ZnSe, N at the Se position adjacent to interstitial H, charge 0, C3v symmetry, local vibrational mode: the 2nd highest of 4, a bend or wag of H across its bond to N, 2-fold degenerate by r2SCAN -> fractional contribution of the defect's hydrogen atom to the kinetic energy of the mode 0.90, fractional contribution of the defect's nitrogen atom to the kinetic energy of the mode 0.10
monoclinic ZrO2 (P21/c), Si on Zr's site next to Ti on Zr's site, charge 0, C1 symmetry, local vibrational mode: the 2nd highest of 3, mainly a stretch of O-Si by r2SCAN (remark: the structure may be metastable in r2SCAN) -> fraction of the mode's kinetic energy on an O atom 1.66 Å from the defect's Si (larger fraction of 2 such atoms) 0.48, fractional contribution of the defect's silicon atom to the kinetic energy of the mode 0.19, squared amplitude of the normalised mass-weighted eigenvector on one O atom at a distance of 1.64 Å from the defect Si 0.14, KE(O)/KE(mode) for O at 1.66 Å from defect Si (lower ratio of 2 such atoms) 0.14